First-principles data

compound & space group & method & remark & energy of mixing from K4Ag2SbBi and Cs4Ag2SbBi in the Amm2 structure [meV/atom] \\
\hline
Cs2K2Ag2SbBi & Pm & r²SCAN+rVV10 & doubtful: it includes the strain energy of another functional's geometry & 23.09 \\